Hf3Sn2S8 (space group C2/m)
functional: r2SCAN
avg. Bader charge (Hf): 2.25 e
avg. Bader charge (Sn): 1.19 e
avg. Bader charge (S): -1.14 e

silver magnesium sulfide (AgMg$_{3}$S$_{4}$) (space group Pm$\bar{3}$m)
functional: r2SCAN
g(E$_{F}$): 0.14 per eV per atom

Ca2Pt5Si3 (space group Ibam)
functional: r2SCAN
avg. Bader charge (Ca): 1.46 e
avg. Bader charge (Pt): -1.35 e
avg. Bader charge (Si): 1.28 e

ZrRh5Al4 (space group P4/mmm)
functional: r2SCAN
4d-projected local density of states at the Fermi level per eV per zirconium atom: 1.03
4d-projected local density of states at the Fermi level per eV per rhodium atom: 0.23
3p-projected local density of states at the Fermi level per eV per aluminum atom: 0.094